Computed values

When the point defect Ni_Hf in hafnon (hafnium orthosilicate) (charge -2, spin 1, about C2v symmetry, nucleus: Ni with 6 O at 2.07 to 2.20 Å, part of the defect and with the most spin) is calculated with r2SCAN on HSE06 geometries, the Voronoi atomic spin population ρ is 1.760 electrons.

When the product complex of the gas-phase protolysis Rh(cod)Cp + HBr → Rh(cod)Br + CpH (singlet; cod: 1,5-cyclooctadiene) is calculated with PW6B95-D3(BJ)//ωB97X-D3(BJ) (remark: not checked against measurements), the H_rel (298 K, separated reactants as zero) is -21.4 kJ/mol.

When the aqueous cleavage of the In-O bond of In(OH)2(H2O)-OZn(OH)(H2O)2 (a cluster model of an oxide of In, Ga, Zn or Sn, such as IGZO or ITO) by HF with H3O⁺ (3 further explicit waters, etchant at 1 mol/L, its parts already together, a path on which the metal first binds the new group) is calculated with LC-ωPBE-D3(BJ)/SMD//B3LYP-D4 (remark: this method missed its lab check; includes the metal's uptake of water; the metal may hold too few waters; forms with a further bridge, which can be much lower, were left out), the ΔG(separated reactants → intermediate) at 25 °C, with the bond still intact and a new ligand other than water on the metal is -107.0 kJ/mol and the relative Gibbs energy of TS2 (In-O cleavage and H transfer, 25 °C, separated reactants = 0) is -63.1 kJ/mol.

We ran harmonic transition-state theory on r2SCAN+rVV10//rev-vdW-DF2 on the reaction AlH(CH₃)₂Cl* + NiCl* → AlH(CH₃)Cl* + Ni(CH₃)Cl* on the Al-terminated NiAl(100) surface (remark: the same calculation in rev-vdW-DF2 missed its lab check on barriers) and found that its log10 of the reverse rate coefficient in s⁻¹ per surface site at 300 °C, for unit coverages of the reacting species is 3.7.